Ba2GdB16C2 (P4/mmm) was studied in PBE+U, where its calculated k-mesh bandgap (can be wider than the actual bandgap, values under 0.1 eV given as 0) equals 0.00 eV. Within GGA-PBE, tetragonal NiDy2BaS5 (I4/mcm, #140) (remark: 4f levels left out) is found to have a calculated k-mesh bandgap (can be wider than the actual bandgap, values under 0.1 eV given as 0) of 0.24 eV. Within PBE+U, EuFe4Al8 (I4/mmm) is found to have a calculated k-mesh bandgap (can be wider than the actual bandgap, values under 0.1 eV given as 0) of 0.00 eV. Within PBE+U, monoclinic Pd2Pt5Gd3As4 (C2/m, #12) is found to have a calculated k-mesh bandgap (can be wider than the actual bandgap, values under 0.1 eV given as 0) of 0.00 eV. Within r²SCAN, tetragonal Bi2FeO4 (P4/ncc, #130) is found to have a calculated k-mesh bandgap (can be wider than the actual bandgap, values under 0.1 eV given as 0) of 1.11 eV. orthorhombic Ga6Cr2Hf3 (Pmmn, #59) was studied in GGA-PBE, where its calculated k-mesh bandgap (can be wider than the actual bandgap, values under 0.1 eV given as 0) equals 0.00 eV. Hg2Co2OF6 (I41/amd) was studied in PBE+U, where its calculated k-mesh bandgap (can be wider than the actual bandgap, values under 0.1 eV given as 0) equals 0.00 eV. triclinic FeMn2K3O6 (P-1, #2) was studied in r²SCAN, where its calculated k-mesh bandgap (can be wider than the actual bandgap, values under 0.1 eV given as 0) equals 1.67 eV. Sr3DyMn2O8 (Amm2) was studied in PBE+U (remark: 4f levels left out), where its calculated k-mesh bandgap (can be wider than the actual bandgap, values under 0.1 eV given as 0) equals 0.00 eV. orthorhombic FeSmB3O7 (Cmme, #67) was studied in PBE+U (remark: 4f levels left out), where its calculated k-mesh bandgap (can be wider than the actual bandgap, values under 0.1 eV given as 0) equals 2.98 eV. Ba3Mn2O7 (I4/mmm) was studied in PBE+U, where its calculated k-mesh bandgap (can be wider than the actual bandgap, values under 0.1 eV given as 0) equals 0.00 eV. Rb2InFeO4 (P21/m) was studied in PBE+U, where its calculated k-mesh bandgap (can be wider than the actual bandgap, values under 0.1 eV given as 0) equals 1.74 eV. orthorhombic NiCo3Zr6Hf2 (C222, #21) was studied in GGA-PBE, where its calculated k-mesh bandgap (can be wider than the actual bandgap, values under 0.1 eV given as 0) equals 0.00 eV. HoNi9In2 (P4/mbm) was studied in GGA-PBE (remark: 4f levels left out), where its calculated k-mesh bandgap (can be wider than the actual bandgap, values under 0.1 eV given as 0) equals 0.00 eV. trigonal Cu2V6NaO12 (P-3, #147) was studied in r²SCAN, where its calculated k-mesh bandgap (can be wider than the actual bandgap, values under 0.1 eV given as 0) equals 0.00 eV. cubic Ru4GdSb12 (Im-3, #204) was studied in PBE+U, where its calculated k-mesh bandgap (can be wider than the actual bandgap, values under 0.1 eV given as 0) equals 0.00 eV.